Relaxed structures from a DFT study of Al on La's site next to Y on La's site in La2O3 (P-3m1)

They can include metastable forms, forms that only their symmetry keeps from distorting, and reference structures, such as a clean host or a free molecule. Many lattices were held, and may come from another functional. Learned potentials proposed many of the starting structures, and made any amorphous part.

A supercell with the defect (1 Al, 46 La, 72 O and 1 Y atoms, charge -1, net moment 1 μB), relaxed in HSE06:
120
Lattice="0 13.6321 0 11.8057 -6.816 0 0 -6.816 -12.254" pbc="T T T"
O 4.236 -6.971 -12.17
O 7.856 -6.822 -12.223
O 11.801 -6.781 -12.225
O 9.77 -3.44 -12.216
O 1.968 -3.036 -12.19
O 11.506 -0.154 -12.17
O 3.94 0.036 -12.225
O 7.885 -0.007 -12.223
O 5.973 3.376 -12.216
La 5.921 -7.952 -10.753
La 11.781 -4.52 -10.753
La 1.968 -1.095 -10.759
La 9.821 -1.136 -10.753
La 3.961 2.297 -10.753
La 1.968 5.698 -10.797
La 9.872 -7.936 -10.74
La 7.865 -4.581 -10.732
La 0.006 -4.531 -10.741
La 3.93 -4.531 -10.741
La 5.87 -1.12 -10.741
La 7.876 2.235 -10.732
O 7.949 -9.138 -10.116
O 1.968 -5.67 -10.117
O 9.832 -5.682 -10.078
O 7.794 -2.322 -10.116
O 5.91 1.134 -10.079
O 1.968 1.23 -10.105
O 0.011 4.545 -10.075
O 3.924 4.546 -10.075
O 11.785 -9.089 -10.045
O 5.88 -5.645 -10.021
O 3.957 -2.273 -10.045
O 9.861 1.171 -10.021
O 5.938 -7.953 -8.28
O 9.813 -7.948 -8.314
O 7.856 -4.549 -8.273
O 11.797 -4.534 -8.303
O 1.968 -1.089 -8.314
O 5.929 -1.132 -8.315
O 9.804 -1.137 -8.28
O 3.945 2.283 -8.304
O 7.886 2.267 -8.273
O 1.968 5.704 -8.348
O 0.04 -4.536 -8.227
O 3.896 -4.535 -8.227
La 7.854 -2.288 -7.66
La 1.968 1.147 -7.668
La 7.888 4.528 -7.66
La -0.001 4.562 -7.676
La 3.937 4.563 -7.676
La 5.88 -5.675 -7.621
La 9.844 -5.689 -7.647
La 0.005 -2.213 -7.621
La 3.931 -2.213 -7.621
La 5.898 1.127 -7.647
La 9.862 1.141 -7.621
La 1.968 7.908 -7.65
O 11.695 -6.796 -6.24
O 4.049 0.022 -6.242
O 1.968 3.424 -6.158
O 7.886 -6.798 -6.065
O 5.898 -3.357 -6.088
O 9.871 -3.434 -6.109
O 7.856 0.018 -6.066
O 5.87 3.382 -6.109
O 9.843 3.459 -6.088
O 0.022 6.727 -6.145
O 3.915 6.726 -6.146
O 1.968 -3.138 -5.998
La 11.798 -4.565 -4.744
La 3.945 2.251 -4.744
La 9.795 -7.927 -4.622
La 7.881 -4.558 -4.582
La 5.946 -1.111 -4.623
La 9.878 -1.142 -4.581
La 7.86 2.258 -4.582
La 1.968 5.676 -4.625
La 5.864 5.674 -4.581
La 3.904 -4.424 -4.543
Y 1.967 -1.288 -4.539
La 0.032 9.207 -4.543
O 1.968 0.975 -4.26
O 0.005 -2.112 -3.974
O 3.93 -2.111 -3.975
O 9.863 1.146 -3.957
O 1.968 7.954 -4.023
O 5.878 7.963 -3.958
O 9.901 -5.637 -3.927
O 7.911 -2.285 -3.946
O 5.841 1.179 -3.927
O 0.013 4.462 -3.932
O 3.923 4.462 -3.932
O 7.83 4.531 -3.946
Al 1.968 1.115 -2.447
O 7.917 -4.571 -2.153
O 5.942 -1.156 -2.206
O 1.968 -0.643 -2.153
O 0.444 2.024 -2.229
O 3.493 2.024 -2.229
O 7.824 2.245 -2.153
O 9.799 5.66 -2.205
O 1.968 5.751 -2.221
O 9.879 -1.163 -2.14
O 11.738 2.322 -2.147
O 5.862 5.653 -2.14
O 4.004 9.139 -2.148
La 3.854 -2.16 -1.551
La 1.968 8.058 -1.578
La 0.081 11.471 -1.551
La 9.973 -5.715 -1.51
La 7.877 -2.29 -1.529
La 5.769 1.101 -1.51
La 9.821 1.131 -1.511
La 0.096 4.466 -1.521
La 3.839 4.465 -1.522
La 7.865 4.526 -1.529
La 5.921 7.948 -1.511
O 10.071 -3.54 -0.11
O 5.671 3.276 -0.11
O 1.968 10.397 -0.05
